First-principles data

compound & symmetry & case & functional & mean electron mass [m_e] \\
\hline
2H-SnS2 & P-3m1 & -0.5% biaxial strain in the (0001) plane & PBE+D3 & 0.43 \\
GaAl2P2N & Cm, #8 & - & PBEsol+D3 & 0.35 \\
SnSiO4 & I-4, #82 & -2.4% uniaxial strain along [001] & r2SCAN & 0.59 \\
Li8I7Cl & Fm-3m, #225 & - & PBE & 0.41 \\